[DFT-PBE] CdNi2Ca5 [#140]: formation energy per atom = -0.20 eV per atom
[PBEsol+U] TiO2 [P42/nmc], at 8 GPa: electron effective mass m* = 0.82 m_0; vs observed: TiO2 (anatase, I41/amd) at ambient pressure: electron mass 1 m_e (approximate)